{"compound": "CaSn₂Te₃", "space_group": "P3̄m1, No. 164", "method": "rev-vdW-DF2", "remark": "doubtful: it includes the strain energy of another functional's geometry", "formation energy from the elements [eV atom⁻¹]": -0.74}